Computed values

[r2SCAN] TiSi2 in Cmcm, suspended (110)-oriented film, 0.8 nm in thickness,, 14 atomic layers, both faces Si-terminated and cut 0.40 Å above the next Si layer (remark: not checked against measurements): excess energy over the bulk crystal (0 K, surplus atoms referred to diamond Si) = 0.424 eV/atom, excess energy per nominal surface area (0 K, surplus atoms referred to diamond Si) = 1.91 J/m²